{"compound": "CsY₄BiTe₄", "space_group": "R3̄m, rhombohedral", "method": "r2SCAN", "300 K resistivity of 8-nm-wide square nanowires calculated with the r²SCAN functional [μΩ cm]": 60.6}
{"compound": "LuHfZnGa₃Al₁₀", "space_group": "P4mm, tetragonal", "method": "r2SCAN", "300 K resistivity of 8-nm-wide square nanowires calculated with the r²SCAN functional [μΩ cm]": 20.5}
{"compound": "L21 AgAuZn₂", "method": "r2SCAN", "300 K resistivity of 8-nm-wide square nanowires calculated with the r²SCAN functional [μΩ cm]": 17.1}
{"compound": "SrCu9Zn4", "space_group": "I4/mcm", "method": "r2SCAN", "300 K resistivity of 8-nm-wide square nanowires calculated with the r²SCAN functional [μΩ cm]": 18.0}
{"compound": "Ti₃VB₄CO", "space_group": "R3m, rhombohedral", "method": "r2SCAN", "300 K resistivity of 8-nm-wide square nanowires calculated with the r²SCAN functional [μΩ cm]": 35.4}
{"compound": "Ca₂Cu₉Au", "space_group": "Pmmm, orthorhombic", "method": "r2SCAN", "300 K resistivity of 8-nm-wide square nanowires calculated with the r²SCAN functional [μΩ cm]": 11.5}
{"compound": "Ti2B2C", "space_group": "P63/mmc", "method": "r2SCAN", "300 K resistivity of 8-nm-wide square nanowires calculated with the r²SCAN functional [μΩ cm]": 27.3}
{"compound": "Pt3B2", "space_group": "R-3c", "method": "r2SCAN", "300 K resistivity of 8-nm-wide square nanowires calculated with the r²SCAN functional [μΩ cm]": 29.0}
{"compound": "CaZn₂Al₂Ge₂", "space_group": "P3̄m1, trigonal", "method": "r2SCAN", "300 K resistivity of 8-nm-wide square nanowires calculated with the r²SCAN functional [μΩ cm]": 36.3}
{"compound": "Sb₅Te₄", "space_group": "P3̄m1, trigonal", "method": "r2SCAN", "300 K resistivity of 8-nm-wide square nanowires calculated with the r²SCAN functional [μΩ cm]": 108.0}
{"compound": "InNbS₂", "space_group": "P6̄m2, hexagonal", "method": "r2SCAN", "300 K resistivity of 8-nm-wide square nanowires calculated with the r²SCAN functional [μΩ cm]": 83.1}
{"compound": "Zr₂NiAs₂", "space_group": "P6₃/mmc, hexagonal", "method": "r2SCAN", "300 K resistivity of 8-nm-wide square nanowires calculated with the r²SCAN functional [μΩ cm]": 90.0}